Relaxed structures from a DFT study of S on O's site in Ga2O3 (C2/m); at a 3-fold site of O

They can include metastable forms, forms that only their symmetry keeps from distorting, and reference structures, such as a clean host or a free molecule. Many lattices were held, and may come from another functional. Learned potentials proposed many of the starting structures, and made any amorphous part.

A supercell with the defect (32 Ga, 47 O and 1 S atoms), relaxed in r2SCAN:
80
Lattice="-7.5171 -1.5199 5.6388 -6.1283 7.5996 -0.0022 -4.7395 -7.5996 -5.6432" pbc="T T T"
Ga -6.909 -3.143 -4.698
Ga -6.931 -6.117 -4.591
O -5.018 -6.09 -4.275
O -11.136 -1.524 -4.282
Ga -4.023 -4.571 -3.975
Ga -10.134 -3.045 -3.986
Ga -10.127 -0.007 -3.985
O -7.304 -4.609 -3.455
O -7.299 -7.624 -3.441
S -7.72 -1.521 -3.324
O -9.691 -6.073 -2.219
O -9.8 -3.066 -2.172
O -3.573 -1.516 -2.199
O -9.795 0.027 -2.171
O -9.668 3.038 -2.208
Ga -6.855 -4.544 -1.678
Ga -12.953 -3.043 -1.694
Ga -12.933 0.016 -1.684
Ga -6.859 1.51 -1.698
O -11.989 -4.572 -1.361
Ga -6.73 -1.518 -1.384
O -11.978 1.549 -1.368
O -5.845 3.018 -1.413
O -5.793 -3.076 -1.313
O -11.988 -1.519 -1.349
O -5.796 0.042 -1.322
Ga -10.061 -7.588 -1.082
Ga -10.081 -4.57 -1.032
Ga -3.885 -3.048 -1.048
Ga -10.081 -1.519 -1.027
Ga -3.89 0.009 -1.039
Ga -10.07 1.536 -1.029
O -8.177 -4.53 -0.356
O -14.29 -3.046 -0.393
O -14.282 0.04 -0.387
O -8.165 1.505 -0.363
O -8.142 4.56 -0.362
O -2.017 -0.014 -0.342
O -8.191 -1.516 -0.247
O -10.224 -6.063 0.339
O -16.379 -1.462 0.264
O -10.202 3.04 0.349
O -4.124 4.495 0.271
O -10.246 -3.031 0.374
O -4.081 -1.526 0.35
O -10.236 0.007 0.368
O -4.075 1.505 0.352
Ga -14.435 -1.416 0.934
Ga -14.461 1.569 1.029
Ga -8.31 3.032 1.027
Ga -8.307 6.066 1.043
Ga -8.367 -3.021 1.09
Ga -8.355 -0.002 1.081
O -12.554 -4.572 1.39
O -6.434 -3.023 1.383
O -12.567 -1.505 1.392
O -6.428 -0.011 1.383
O -12.555 1.538 1.369
O -6.409 3.035 1.361
Ga -5.419 1.512 1.646
Ga -11.551 3.056 1.64
Ga -11.579 -3.035 1.672
Ga -5.404 -1.519 1.668
Ga -11.563 0.016 1.669
O -8.715 -4.543 2.211
O -14.837 0.054 2.167
O -8.703 1.529 2.19
O -8.678 4.55 2.181
O -8.736 -1.511 2.252
O -11.061 0.001 3.431
O -11.059 3.032 3.405
O -11.039 6.082 3.419
Ga -8.2 -1.525 3.997
Ga -8.223 1.514 3.952
Ga -14.328 3.033 3.97
O -7.221 0.007 4.236
O -13.331 4.553 4.242
Ga -11.463 1.509 4.567
Ga -11.427 4.553 4.56
O -9.546 1.485 5.263

A supercell with the defect (32 Ga, 47 O and 1 S atoms), relaxed in HSE06:
80
Lattice="-7.5171 -1.5199 5.6388 -6.1283 7.5996 -0.0022 -4.7395 -7.5996 -5.6432" pbc="T T T"
Ga -6.907 -3.149 -4.7
Ga -6.928 -6.121 -4.587
O -5.012 -6.091 -4.276
O -11.13 -1.524 -4.284
Ga -4.031 -4.57 -3.979
Ga -10.137 -3.043 -3.986
Ga -10.129 -0.009 -3.985
O -7.28 -4.612 -3.452
O -7.274 -7.627 -3.438
S -7.718 -1.52 -3.331
O -9.716 -6.076 -2.219
O -9.811 -3.066 -2.174
O -3.598 -1.515 -2.201
O -9.807 0.025 -2.172
O -9.694 3.04 -2.212
Ga -6.846 -4.546 -1.676
Ga -12.947 -3.044 -1.692
Ga -12.926 0.014 -1.68
Ga -6.852 1.51 -1.695
O -11.992 -4.572 -1.358
Ga -6.734 -1.518 -1.384
O -11.981 1.546 -1.365
O -5.851 3.019 -1.407
O -5.801 -3.073 -1.309
O -11.99 -1.521 -1.349
O -5.805 0.038 -1.318
Ga -10.067 -7.59 -1.083
Ga -3.889 -3.047 -1.051
Ga -10.081 -4.57 -1.034
Ga -10.083 -1.52 -1.029
Ga -3.895 0.009 -1.039
Ga -10.071 1.536 -1.033
O -8.177 -4.534 -0.365
O -14.294 -3.045 -0.405
O -14.284 0.035 -0.395
O -8.167 1.508 -0.372
O -8.147 4.561 -0.372
O -2.021 -0.014 -0.35
O -8.191 -1.516 -0.249
O -10.221 -6.059 0.349
O -16.378 -1.458 0.27
O -4.124 4.491 0.277
O -10.243 -3.031 0.383
O -4.08 -1.526 0.36
O -10.234 0.006 0.378
O -4.073 1.503 0.363
O -10.2 3.039 0.357
Ga -14.432 -1.409 0.931
Ga -14.458 1.571 1.033
Ga -8.307 3.03 1.028
Ga -8.305 6.064 1.045
Ga -8.363 -3.019 1.094
Ga -8.354 -0.003 1.085
O -12.551 -4.57 1.384
O -6.427 -3.024 1.38
O -12.562 -1.505 1.386
O -6.423 -0.01 1.38
O -12.549 1.537 1.363
O -6.403 3.036 1.358
Ga -5.425 1.513 1.645
Ga -11.554 3.055 1.636
Ga -11.584 -3.034 1.669
Ga -5.41 -1.518 1.665
Ga -11.568 0.015 1.667
O -8.69 -4.54 2.214
O -14.812 0.056 2.17
O -8.68 1.528 2.193
O -8.654 4.549 2.183
O -8.713 -1.512 2.255
O -11.087 0.002 3.431
O -11.082 3.033 3.401
O -11.065 6.082 3.416
Ga -8.196 -1.525 4.002
Ga -8.217 1.514 3.955
Ga -14.323 3.035 3.974
O -7.229 0.007 4.243
O -13.337 4.554 4.25
Ga -11.468 1.511 4.566
Ga -11.429 4.553 4.555
O -9.547 1.489 5.256

A supercell with the defect (32 Ga, 47 O and 1 S atoms), relaxed in PBEsol:
80
Lattice="-7.5171 -1.5199 5.6388 -6.1283 7.5996 -0.0022 -4.7395 -7.5996 -5.6432" pbc="T T T"
Ga -6.907 -3.141 -4.695
Ga -6.929 -6.117 -4.587
O -5.015 -6.09 -4.272
O -11.135 -1.523 -4.28
Ga -4.024 -4.57 -3.973
Ga -10.133 -3.042 -3.985
Ga -10.125 -0.008 -3.984
O -7.311 -4.607 -3.454
O -7.305 -7.625 -3.441
S -7.744 -1.521 -3.328
O -9.685 -6.074 -2.218
O -9.789 -3.065 -2.172
O -3.565 -1.516 -2.2
O -9.783 0.027 -2.17
O -9.662 3.039 -2.209
Ga -6.854 -4.544 -1.68
Ga -12.952 -3.043 -1.696
Ga -12.932 0.016 -1.685
Ga -6.859 1.509 -1.699
O -11.991 -4.572 -1.361
O -11.988 -1.519 -1.35
Ga -6.735 -1.518 -1.39
O -11.98 1.549 -1.37
O -5.848 3.017 -1.412
O -5.796 -3.074 -1.318
O -5.8 0.04 -1.326
Ga -10.063 -7.589 -1.086
Ga -3.886 -3.047 -1.052
Ga -10.081 -4.57 -1.034
Ga -10.081 -1.519 -1.028
Ga -3.892 0.008 -1.041
Ga -10.071 1.538 -1.031
O -8.176 -4.531 -0.355
O -14.288 -3.045 -0.392
O -14.281 0.039 -0.386
O -8.164 1.505 -0.361
O -8.142 4.56 -0.361
O -2.017 -0.014 -0.341
O -8.19 -1.516 -0.245
O -10.224 -6.064 0.339
O -16.38 -1.463 0.26
O -4.082 -1.526 0.348
O -10.203 3.04 0.348
O -4.126 4.497 0.269
O -10.245 -3.032 0.373
O -10.237 0.007 0.368
O -4.075 1.506 0.352
Ga -14.433 -1.418 0.937
Ga -14.46 1.568 1.032
Ga -8.307 3.031 1.03
Ga -8.306 6.066 1.045
Ga -8.364 -3.021 1.094
Ga -8.355 -0.002 1.086
O -12.552 -4.57 1.394
O -6.43 -3.025 1.383
O -12.565 -1.507 1.396
O -6.425 -0.01 1.383
O -12.552 1.537 1.37
O -6.406 3.037 1.365
Ga -5.42 1.513 1.648
Ga -11.549 3.055 1.641
Ga -11.577 -3.035 1.673
Ga -5.406 -1.519 1.668
Ga -11.564 0.014 1.671
O -8.721 -4.543 2.212
O -14.844 0.052 2.168
O -8.71 1.53 2.191
O -8.684 4.549 2.18
O -8.742 -1.512 2.252
O -11.056 0.001 3.431
O -11.052 3.031 3.405
O -11.033 6.081 3.417
Ga -8.2 -1.525 3.996
Ga -8.223 1.514 3.952
Ga -14.328 3.033 3.969
O -7.225 0.006 4.235
O -13.334 4.553 4.242
Ga -11.465 1.509 4.565
Ga -11.427 4.553 4.556
O -9.546 1.486 5.265

A supercell with the defect (32 Ga, 47 O and 1 S atoms), relaxed in RPBE:
80
Lattice="-7.5171 -1.5199 5.6388 -6.1283 7.5996 -0.0022 -4.7395 -7.5996 -5.6432" pbc="T T T"
Ga -6.913 -3.133 -4.683
Ga -6.939 -6.113 -4.579
O -5.025 -6.088 -4.26
O -11.144 -1.523 -4.267
Ga -4.016 -4.572 -3.968
Ga -10.127 -3.042 -3.984
Ga -10.121 -0.007 -3.984
O -7.355 -7.622 -3.435
O -7.368 -4.603 -3.449
S -7.759 -1.52 -3.322
O -9.636 -6.073 -2.225
O -9.756 -3.07 -2.175
O -3.515 -1.516 -2.206
O -9.75 0.034 -2.175
O -9.612 3.037 -2.212
Ga -6.868 -4.541 -1.685
Ga -12.957 -3.042 -1.699
Ga -12.938 0.018 -1.689
Ga -6.872 1.507 -1.705
O -11.987 -4.573 -1.369
O -11.984 -1.518 -1.359
Ga -6.728 -1.517 -1.395
O -11.977 1.554 -1.383
O -5.84 3.012 -1.428
O -5.787 -3.077 -1.337
O -5.789 0.044 -1.346
Ga -10.051 -7.589 -1.096
Ga -3.874 -3.047 -1.06
Ga -3.879 0.009 -1.05
Ga -10.077 -4.572 -1.037
Ga -10.073 -1.518 -1.036
Ga -10.068 1.54 -1.034
O -14.275 -3.045 -0.375
O -14.271 0.041 -0.373
O -8.168 -4.527 -0.341
O -2.005 -0.014 -0.33
O -8.155 1.503 -0.348
O -8.13 4.559 -0.349
O -8.181 -1.516 -0.244
O -16.389 -1.468 0.249
O -10.235 -6.067 0.327
O -4.093 -1.526 0.335
O -4.085 1.507 0.338
O -10.212 3.042 0.339
O -4.134 4.501 0.259
O -10.257 -3.032 0.362
O -10.247 0.007 0.356
Ga -14.44 -1.425 0.946
Ga -14.469 1.564 1.04
Ga -8.316 3.031 1.037
Ga -8.374 -3.024 1.1
Ga -8.362 -0.001 1.091
Ga -8.316 6.067 1.053
O -12.559 -4.572 1.414
O -6.437 -3.025 1.394
O -12.573 -1.506 1.415
O -6.431 -0.01 1.393
O -12.561 1.537 1.385
O -6.414 3.037 1.377
Ga -5.413 1.513 1.65
Ga -11.545 3.056 1.646
Ga -11.573 -3.035 1.677
Ga -5.398 -1.519 1.672
Ga -11.557 0.015 1.675
O -8.77 -4.546 2.219
O -14.899 0.048 2.172
O -8.758 1.53 2.197
O -8.733 4.55 2.187
O -8.786 -1.513 2.255
O -11.002 0.002 3.424
O -11.003 3.031 3.401
O -10.982 6.08 3.412
Ga -8.231 1.512 3.95
Ga -8.203 -1.527 3.991
Ga -14.332 3.03 3.966
O -7.215 0.006 4.218
O -13.325 4.551 4.225
Ga -11.455 1.507 4.557
Ga -11.418 4.552 4.553
O -9.536 1.484 5.279
